r²SCAN predicts that KHg₄In₂ [I4/mmm, #139] has a net magnetic moment of 0.0 μB per atom.